When ordered InP0.2As0.8 (I-4, #82) (3 GPa) is calculated with HSE06, the theoretical smallest direct gap is 0.838 eV. We ran MACE-MPA-0 (machine-learned potential) on Ca2SO (Pmma, #51) and found that its bulk modulus is 62 GPa.